r2SCAN+rVV10 run on orthorhombic CuSe3ThTl (Cmcm) finished: phonon cut-off frequency ν_max = 223 cm-1, ωLO,max at Γ = 223 cm-1